Simulation summary

Formula & Space group & Case & Method & Remark & Result \\
\hline
diamond cubic Si & Fd-3m & interstitial F, charge -1, Td symmetry, atom: the defect's F, with 10 Si as neighbours & RPBE at r²SCAN's lattice & may depend on the cell's size and k-points & Einstein frequency along the stiffest axis (all other atoms fixed) 186 cm-1 \\
alpha-quartz silica & P3$_2$21, No. 154 & nitrogen substituting for oxygen adjacent to magnesium substituting for silicon, charge +2, C1 symmetry, atom: the defect's N, with 2 O as neighbours & r2SCAN meta-GGA & - & Einstein frequency along the stiffest axis (all other atoms fixed) 950 cm-1; Einstein wavenumber along the intermediate principal axis (all other atoms fixed) 462 cm-1; lowest vibrational wavenumber from the single-atom partial Hessian (all other atoms frozen) 258 cm-1 \\
4H-silicon carbide & - & nitrogen substituting for carbon adjacent to boron substituting for silicon, 4H polytype, charge 0, C3v symmetry, atom: the defect's B, with 3 C as neighbours & HSE06 at r²SCAN's lattice & - & Einstein frequency along the stiffest axis (all other atoms fixed) 754 cm-1 \\
beta-silicon nitride & - & phosphorus substituting for silicon adjacent to carbon substituting for nitrogen, charge 0, C1 symmetry, atom: the defect's P, with 1 C and 3 N as neighbours & r2SCAN meta-GGA & - & Einstein frequency along the stiffest axis (all other atoms fixed) 676 cm-1; Einstein wavenumber along the intermediate principal axis (all other atoms fixed) 589 cm-1; lowest vibrational wavenumber from the single-atom partial Hessian (all other atoms frozen) 550 cm-1 \\